DFT results

[r²SCAN on PBEsol geometries] Co (P63/mmc), carbon atoms inserted at random interstitial positions, 6.2 for every 100 sites of the host lattice, starting from ferromagnetic order (remark: this functional tends to overestimate metals' moments): magnetic moment magnitude averaged over atoms = 1.61 μB, maximum absolute atomic magnetic moment = 2.00 μB